Computed values

Q: What does r²SCAN+rVV10 give for C13H11ClO3 in P21?
A: The elastic stiffness C11 is 17.2 GPa, the elastic stiffness C12 is 7.4 GPa, the elastic stiffness C13 is 11.6 GPa, the elastic stiffness C22 is 18.1 GPa, the elastic stiffness C23 is 10.7 GPa and the elastic stiffness C33 is 18.0 GPa.

Q: What does r²SCAN give for Sn2AlMgBa in I-4m2?
A: The reflectance at a wavelength of 450 nm is 57 %, the reflectance at a wavelength of 550 nm is 55 %, the reflectance at a wavelength of 633 nm is 52 % and the reflectance at a wavelength of 650 nm is 50 %.